First-principles data

r2SCAN meta-GGA run on MnPTe₃, silicon-on-phosphorus substitution (SiP) in a sheet, site fraction 1/6 (remark: doubtful) finished: electron work function = 4.80 eV
PW91 run on Heusler MnRh₂Ge(1 1 0) surface, 6.4 Å thick layer finished: electron work function = 4.42 eV
PBE+D3(BJ)+SOC run on LiAuO (I4/mmm), (100) surface, 9.2 Å film finished: electron work function = 5.90 eV
DFT-LDA run on RhSn (P213), (001) surface, 5.1 Å film finished: electron work function = 4.67 eV
r²SCAN+D4 run on InAlN2 (R-3m), (11-20) surface, 7.7 Å film finished: electron work function = 4.40 eV
DFT (PBEsol) run on Hf₂VSe₆, two-dimensional structure finished: electron work function = 5.54 eV
DFT-LDA run on GaCCl (P3̄m1, #164), two-dimensional structure, thickness 1 layer finished: electron work function = 6.19 eV
DFT (PBEsol) run on orthorhombic Ag₃Sn(1 0 0) surface, 4.8 Å thick layer finished: electron work function = 4.43 eV